lead polonide (PbPo) (F-43m, cubic) by PBEsol0 → theoretical E_g 1.0 eV
Au2SnBi (P3m1) by SevenNet-l3i5 (machine-learned potential) (remark: without LO-TO splitting) → highest phonon wavenumber at q = 0 (without LO–TO splitting) 108 cm-1